Simulation summary

the reaction MoF* → Mo* + F* on Si-terminated Mo3Si(110) precovered with 14.8 Si per nm² (1.35 nm² cell) was studied in RPBE//rev-vdW-DF2 (remark: the surface itself rearranges; the layer rearranges into a higher form than its reference, and a lower one may exist; an adsorbed state may be short-lived; the layer has a lower arrangement that the search missed; the barrier may be too high, as the path starts above the reactants' lowest state; the saddle has no imaginary mode on a rigid slab; a lower path, on which other bonds change too, may exist), where its reverse reaction barrier with respect to separately adsorbed products equals 0.85 eV.
Within r²SCAN+rVV10//rev-vdW-DF2, the reaction HCl* + O* → OH* + Cl* on Al-terminated θ-CuAl2(001) precovered with 13.7 O per nm² (1.46 nm² surface supercell) (remark: the same calculation in rev-vdW-DF2 missed its lab check on clean surfaces' barriers; the surface itself rearranges; the layer rearranges into a lower form than its reference; the layer has a lower arrangement that the search missed; the saddle has no imaginary mode on a rigid slab; the layer rearranges into a higher form than its reference, and a lower one may exist; may include a further rebuilding of the surface) is found to have a reverse reaction barrier with respect to separately adsorbed products of 2.18 eV.
the cleavage of Si3H8* into SiH3SiHSiH3* and H* on the (100) face of Co/Si-terminated CoSi predosed with 3.2 Me-amd per square nanometre (1.56 nm² cell, Me-amd: N,N'-dimethylacetamidinate) was studied in RPBE//rev-vdW-DF2 (remark: the layer rearranges into a lower form than its reference; the layer has a lower arrangement that the search missed; the barrier may be far too high, as the path may not begin at the reactant's lowest pose), where its reverse reaction barrier with respect to separately adsorbed products equals 1.36 eV.
Within optB88-vdW//rev-vdW-DF2, the reaction SiHCl3* → SiHCl2* + Cl* on Si-terminated CoSi2(111) precovered with 3.4 (EtCp) per nm² (1.49 nm² surface supercell) (remark: the same calculation in rev-vdW-DF2 missed its lab check on clean surfaces' barriers; the layer rearranges into a lower form than its reference; the layer has a lower arrangement that the search missed; the barrier may be too high, as the path starts above the reactants' lowest state; the barrier may be too low, as DFT didn't follow the whole path) is found to have a reverse reaction barrier with respect to separately adsorbed products of 1.78 eV.
the reaction Si2H6* + F* → SiH3SiH2* + HF* on Mo(321) precovered with 10.8 F per nm² (1.11 nm² cell) was studied in rev-vdW-DF2 (remark: this method missed its lab check on clean surfaces' barriers; an adsorbed state may be short-lived; the barrier may be far too high, as the path may not begin at the reactant's lowest pose), where its reverse reaction barrier with respect to separately adsorbed products equals 1.63 eV.
the reaction SiH2Cl2* → SiH2Cl* + Cl* on Si-terminated C54-TiSi2(111) precovered with 5.9 I per nm² (1.36 nm² cell) was studied in r²SCAN+rVV10//rev-vdW-DF2 (remark: the same calculation in rev-vdW-DF2 missed its lab check on clean surfaces' barriers; the surface itself rearranges; the layer has a lower arrangement that the search missed; counts from the reactant's rearranged layer; the saddle is mainly another motion than the bond's breaking), where its reverse reaction barrier with respect to separately adsorbed products equals 1.05 eV.
Within r²SCAN+rVV10//rev-vdW-DF2, CH3CH2I(ads) → CH3CHI(ads) + H(ads) on Ru(0001) at a CH3 precoverage of 5.9 nm⁻² (1.02 nm² surface supercell) (remark: the same calculation in rev-vdW-DF2 missed its lab check on clean surfaces' barriers; an adsorbed state may be short-lived; the barrier may be too high, as the path starts above the reactants' lowest state) is found to have a reverse reaction barrier with respect to separately adsorbed products of 0.72 eV.
the reaction Si2H6* → 2 SiH3* on Si-terminated PtSi(011) (axes b < a < c) precovered with 3.8 CH3 per nm² (1.58 nm² surface supercell) was studied in RPBE//rev-vdW-DF2, where its reverse reaction barrier with respect to separately adsorbed products equals 2.18 eV, its TS energy vs. gas-phase reactant equals 1.16 eV and its change in transition-state energy from the clean surface, with both energies relative to the gas equals 0.21 eV.